DFT results

Ge3Si3C2 (R3m)
functional: r2SCAN
remark: without LO-TO splitting
ω_max(Γ): 679 1/cm

Si4GeSn3 (R3m), +1% biaxial strain in the (0001) plane
functional: PET-OMAD-S (machine-learned potential)
remark: without LO-TO splitting
ω_max(Γ): 444 1/cm

CaMg5As4 (P-3m1)
functional: HSE12
calculated minimum vertical band gap: 2.234 eV
direction-averaged hole mass mh (harmonic mean): 0.251 mₑ
G_Hill: 31.01 GPa
E_VRH: 78.68 GPa
c11: 107.3 GPa
c12: 45.65 GPa

KSc2NbO6 (R3)
functional: r2SCAN
remark: doubtful
direction-averaged hole mass mh (harmonic mean): 2.004 mₑ